Computed values

Compound, Space group, Functional, Energy relative to the Pm order with 44% unlike pairs [meV/atom]
In₃PAs₂, Cm, PET-OMat-S (machine-learned potential), 1.938